When a dangling bond of N3≡Ga• type near the SiO2 interface with both polar faces of GaN (0.7 Å into the GaN from interface 1, the Ga face, (0001), of GaN against SiO2, total charge 0, reaction: among the atoms of Ga-H + H2O, a step that breaks Ga-H and O-H and forms Ga-O, Ga-H and H-H) is calculated with r2SCAN+rVV10 + transition-state theory with a kT/h prefactor (remark: one path at one site in one model; a more direct path may be much lower; not checked against measurements), the log10 of the zero-point-corrected forward rate per second (at 125 °C) is 1.7 and the log10 of the zero-point-corrected forward rate per second (at 400 °C) is 6.5.
We ran HSE06 + transition-state theory with a kT/h prefactor on a Ge-centred dangling bond with Si₂Ge back-bonds near the SiO2/Si0.5Ge0.5(001) interface with Si0.5Ge0.5 at its own relaxed lattice constant (0.5 Å into the Si0.5Ge0.5 from interface 2, total charge +1, reaction: Ge-H + H on an anion → bare Ge + H2) (remark: one path at one site in one model; this method missed its lab check) and found that its log10 of the zero-point-corrected forward rate per second (at 125 °C) is 8.9, its log10 of the zero-point-corrected forward rate per second (at 400 °C) is 10.8, its log10 of the zero-point-corrected reverse rate per second (at 125 °C) is 9.8 and its log10 of the zero-point-corrected reverse rate per second (at 400 °C) is 11.3.
When a regular Zr-O bond near the interface of orthorhombic Hf0.5Zr0.5O2(100) on amorphous SiO2 (0.6 Å into the orthorhombic Hf0.5Zr0.5O2 from interface 1, total charge 0, reaction: Zr-O + H2O → Zr-OH + H-O) is calculated with r2SCAN+rVV10 + transition-state theory with a kT/h prefactor (remark: one path at one site in one model; a route with other bond changes is lower; not checked against measurements), the log10 of the zero-point-corrected forward rate per second (at 125 °C) is 10.8, the log10 of the zero-point-corrected forward rate per second (at 400 °C) is 11.9, the log10 of the zero-point-corrected reverse rate per second (at 125 °C) is 5.9 and the log10 of the zero-point-corrected reverse rate per second (at 400 °C) is 9.0.
When a Si dangling bond (backed by two Si and one O) near the interface of Al-doped HfO2/SiO2 on Si(001) (0.4 Å into the Si from interface 4, the lower (001) face of Si against SiO2, total charge 0, reaction: Si• + H2 → Si-H + H) is calculated with r2SCAN + transition-state theory with a kT/h prefactor (remark: one path at one site in one model; the released atom ends up bonded, not free; an end point may not be fully relaxed; more than one step, with one saddle converged; the path dips below its start; the reactants have a lower arrangement; the same calculation in HSE06 missed its lab check), the log10 of the zero-point-corrected forward rate per second (at 125 °C) is 5.1 and the log10 of the zero-point-corrected forward rate per second (at 400 °C) is 8.5.
We ran HISS + transition-state theory with a kT/h prefactor on a Ge-centred dangling bond with Si₂Ge back-bonds near the SiO2/Si0.25Ge0.75(001) interface with Si0.25Ge0.75 at its own relaxed lattice constant (1.4 Å into the Si0.25Ge0.75 from interface 1, total charge 0, reaction: Ge-H → bare Ge + H in a nearby bond) (remark: one path at one site in one model; more than one step, with one saddle converged; the same calculation in HSE06 missed its lab check) and found that its log10 of the zero-point-corrected forward rate per second (at 125 °C) is -17.9, its log10 of the zero-point-corrected forward rate per second (at 400 °C) is -5.1, its log10 of the zero-point-corrected reverse rate per second (at 125 °C) is 3.8 and its log10 of the zero-point-corrected reverse rate per second (at 400 °C) is 7.8.
When a regular aluminum–oxygen bond near the interface of SiO2 on the polar faces of Al0.25Ga0.75N (0.1 Å into the amorphous SiO2 from interface 1, the metal face, (0001), of Al0.25Ga0.75N against SiO2, total charge 0, reaction: Al-O + H2O → Al-OH + H-O) is calculated with r2SCAN + transition-state theory with a kT/h prefactor (remark: one path at one site in one model; may include a change elsewhere in the stack; not checked against measurements), the log10 of the zero-point-corrected forward rate per second (at 125 °C) is -17.0 and the log10 of the zero-point-corrected forward rate per second (at 400 °C) is -4.6.
We ran HSE06 + transition-state theory with a kT/h prefactor on an As3≡Ga• dangling bond near the HfO2/GaAs(110) interface (1.0 Å into the GaAs from interface 1, the upper (110) face of GaAs against HfO2, total charge +1, reaction: Ga-H + H in a bond of the channel → bare Ga + H2) (remark: one path at one site in one model; the bonds that change differ from those named; not checked against measurements) and found that its log10 of the zero-point-corrected forward rate per second (at 125 °C) is 7.1, its log10 of the zero-point-corrected forward rate per second (at 400 °C) is 9.7, its log10 of the zero-point-corrected reverse rate per second (at 125 °C) is 4.1 and its log10 of the zero-point-corrected reverse rate per second (at 400 °C) is 8.0.
We ran r2SCAN + transition-state theory with a kT/h prefactor on a regular O atom near the interface of SiO2 on Si0.75Ge0.25(001) strained to Si (0.2 Å into the Si0.75Ge0.25 from interface 2, total charge +1, reaction: H in a bond of the channel → H on the interface's O) (remark: one path at one site in one model; more than one step, with one saddle converged; not checked against measurements) and found that its log10 of the zero-point-corrected forward rate per second (at 125 °C) is -6.2, its log10 of the zero-point-corrected forward rate per second (at 400 °C) is 1.8, its log10 of the zero-point-corrected reverse rate per second (at 125 °C) is -3.9 and its log10 of the zero-point-corrected reverse rate per second (at 400 °C) is 3.2.